{"formula": "monoclinic germanium monophosphide", "sg": "C2/m, monoclinic", "xc": "r²SCAN+D4", "bulk modulus [GPa]": 33}
{"formula": "monoclinic ZnCoSi2O6", "sg": "C2/c, monoclinic", "xc": "r²SCAN+U", "bulk modulus [GPa]": 103}
{"formula": "cubic K3AsSe3", "sg": "P213, cubic", "xc": "r²SCAN+rVV10", "bulk modulus [GPa]": 17}
{"formula": "monoclinic Y4CoCu3", "sg": "Pm, monoclinic", "xc": "DFT-r2SCAN", "bulk modulus [GPa]": 70}
{"formula": "triclinic (H3O)4HfIrF12", "sg": "P-1, triclinic", "xc": "r²SCAN+rVV10", "bulk modulus [GPa]": 16}
{"formula": "monoclinic CaBiScSe4", "sg": "P2/m, monoclinic", "xc": "r²SCAN+rVV10", "bulk modulus [GPa]": 48}
{"formula": "tetragonal Ta3Te2", "sg": "I4/mmm, tetragonal", "xc": "DFT (LDA)", "bulk modulus [GPa]": 71}
{"formula": "SmErO3", "sg": "Pnma", "xc": "DFT-r2SCAN", "bulk modulus [GPa]": 159}
{"formula": "AgCuHgSiSe4", "sg": "Pc", "xc": "r²SCAN+rVV10", "bulk modulus [GPa]": 62}
{"formula": "orthorhombic CoZr2O5", "sg": "Cmcm, orthorhombic", "xc": "r²SCAN+U", "bulk modulus [GPa]": 162}
{"formula": "SrMg2O3", "sg": "Immm", "xc": "DFT-r2SCAN", "bulk modulus [GPa]": 123}
{"formula": "orthorhombic PrIrGe", "sg": "Pnma, orthorhombic", "xc": "DFT-r2SCAN", "bulk modulus [GPa]": 118}
{"formula": "hexagonal LaVGe3", "sg": "P63/mmc, hexagonal", "xc": "DFT-PBEsol", "bulk modulus [GPa]": 109}
{"formula": "KInTe2", "sg": "I4/mcm", "xc": "r²SCAN+rVV10", "bulk modulus [GPa]": 22}
{"formula": "tetragonal Tl5Ag4Te4", "sg": "I4/m, tetragonal", "xc": "r²SCAN+rVV10", "bulk modulus [GPa]": 31}
{"formula": "orthorhombic Ta3GeN", "sg": "Cmcm, orthorhombic", "xc": "r²SCAN+rVV10", "bulk modulus [GPa]": 255}
{"formula": "orthorhombic Ba2Ag5Zn5", "sg": "Amm2, orthorhombic", "xc": "r²SCAN+rVV10", "bulk modulus [GPa]": 60}
{"formula": "trigonal BaCrReO6", "sg": "P312, trigonal", "xc": "r²SCAN+U", "bulk modulus [GPa]": 96}
{"formula": "orthorhombic neodymium tritelluride", "sg": "Cmcm, orthorhombic", "xc": "DFT-r2SCAN", "bulk modulus [GPa]": 34}
{"formula": "MoP4", "sg": "C2/c", "xc": "DFT-PBEsol", "bulk modulus [GPa]": 147}
{"formula": "Al2Se2S", "sg": "Cc", "xc": "DFT-r2SCAN", "bulk modulus [GPa]": 33}
{"formula": "CuZr4S8", "sg": "F-43m", "xc": "DFT-r2SCAN", "bulk modulus [GPa]": 66}
{"formula": "Ta2CuGa3", "sg": "P63/mmc", "xc": "DFT-PBEsol", "bulk modulus [GPa]": 182}
{"formula": "cubic Zr2TcCo", "sg": "Fm-3m, cubic", "xc": "DFT-r2SCAN", "bulk modulus [GPa]": 158}
{"formula": "cubic Cu2ZrIn", "sg": "Fm-3m, cubic", "xc": "DFT-r2SCAN", "bulk modulus [GPa]": 130}
{"formula": "tetragonal MgBeSi2As4", "sg": "I-4, tetragonal", "xc": "DFT-r2SCAN", "bulk modulus [GPa]": 73}
{"formula": "tetragonal Nb5S2", "sg": "I4/mmm, tetragonal", "xc": "r²SCAN+D4", "bulk modulus [GPa]": 102}
{"formula": "tetragonal MgRuGe", "sg": "P4/nmm, tetragonal", "xc": "DFT-r2SCAN", "bulk modulus [GPa]": 105}
{"formula": "chalcopyrite BeSnAs2", "xc": "DFT-r2SCAN", "bulk modulus [GPa]": 68}
{"formula": "corundum-type Mg4Ta2O9", "xc": "DFT-r2SCAN", "bulk modulus [GPa]": 163}
{"formula": "monoclinic manganese thiophosphate", "sg": "C2/m, monoclinic", "xc": "r²SCAN+rVV10", "bulk modulus [GPa]": 32}
{"formula": "Al2SbAs", "sg": "I-42d", "xc": "r²SCAN+rVV10", "bulk modulus [GPa]": 66}